Formula & Case & Method & Remark & Result \\
\hline
polar Pca2₁ Hf0.5Zr0.5O2 containing Sc on 6.25% of cation sites together with compensating O-site vacancies on 1.56% of O sites & (001) film, +2% biaxial strain, Hf15Zr15Sc2O63 SQS cell, homogeneous polarization switching via Pbcm with O crossing the cation planes & LDA & not checked against measurements & polarization switching barrier 143.5 meV per formula unit; energy of the switched state relative to the initial state, with the dopant sites unchanged 2.3 meV per formula unit; ½ΔP on switching, c-axis component 67.4 μC/cm² \\
Ca and V co-doped wurtzite AlN (16.7% and 8.33% of cation sites, respectively) & fully relaxed, one Al36Ca8V4N48 SQS, lowest unconstrained polarization switching pathway found for 48 f.u. & r2SCAN & not checked against measurements & polarization switching barrier 71.5 meV per formula unit \\